When the aqueous oxidation of the Si-P bond of SiH2(OH)-PH2 (a cluster model of phosphorus-doped silicon) by H2O2 (3 further explicit waters, etchant at 1 mol/L, a second alternative to the lowest path found, multistep oxidation) is calculated with DLPNO-CCSD(T)/CBS//B3LYP-D4 plus ωB97M-V/SMD solvation (remark: this method missed its lab check), the Gibbs energy barrier at 25 °C (largest rise from the reactants or any minimum reached first) is 109.9 kJ/mol.